Computed values

With r²SCAN, we obtain for a V3OsBe8(11-22) slab [P3m1] a specific surface energy of 3.29 J/m2.
Calculations on YAuO2 [R-3m] with HSE yield a calculated E_gap of 3.61 eV.
Calculations on LiAl2Te4 [P-3m1] with r²SCAN+rVV10 yield a formation energy per atom of -0.55 eV/atom.
Calculations on Zn2Sn3Sb2O13 [P-1] with r²SCAN yield a magnetic moment of 0.00 μB per atom.
Calculations on Li2CdTe2 [P3m1] with G0W0 with spin-orbit coupling yield a calculated E_gap of 2.18 eV.
With HSE06, with the vacuum from r²SCAN, we obtain for a Ruddlesden-Popper SrLa2Al2O7(001) slab a HSE06 E_vac − E_VBM at the most stable surface of 4.81 eV and an EA (HSE06) of 0.44 eV.
With r²SCAN, we obtain for PbCl2-type EuF2 an average sound velocity v_m of 2.18 km s⁻¹, a highest acoustic velocity v_max over all propagation directions of 4.41 km s⁻¹, a minimum sound velocity over all directions of 1.37 km s⁻¹, an acoustic impedance Z (polycrystal) of 28.5 MRayl and a κ_min (Cahill, 300 K) of 0.69 W m-1 K-1.
Calculations on PbTe23S11O80(SO4) [P1] with r²SCAN+rVV10 yield a formation energy per atom of -1.26 eV/atom.
Calculations on Ba3Nb6Si4O26 [P-62m] with r²SCAN yield a formation energy per atom of -3.10 eV/atom.
With r²SCAN, we obtain for an Au2In3(0001) slab [P6_3/mmc] a vacuum work function of 3.76 eV.
With r²SCAN+rVV10, we obtain for Y2Sc2O [P4/mmm] a G-modulus of 48 GPa and a tensile modulus of 117 GPa.
Calculations on Na2TlHf6N9 [P-31m] with GGA-PBEsol yield a mean atomic volume of 13.2 Å³/atom.
Calculations on LiZn8Be6AlS16 [P1] with HSE yield a calculated E_gap of 4.47 eV.
Calculations on YHf2WRe5 [C222_1] with r²SCAN yield a G-modulus of 72 GPa and a tensile modulus of 197 GPa.
With r²SCAN+rVV10, we obtain for NbPS [Immm] a G-modulus of 85 GPa and a tensile modulus of 216 GPa.
With r²SCAN, we obtain for MnReO5 [I-4] a formation energy per atom of -1.79 eV/atom.